Compound & Symmetry & Method & Calculated least direct gap [eV] & Quasiparticle weight at valence top & Quasiparticle weight at conduction bottom & Calculated band gap with spin-orbit coupling [eV] & Calculated least direct gap with spin-orbit coupling [eV] \\
\hline
ordered InAs$_{0.75}$P$_{0.25}$ & Pmm2 & GW (G0W0@r²SCAN) & 0.57 & 0.73 & 0.75 & 0.48 & 0.48 \\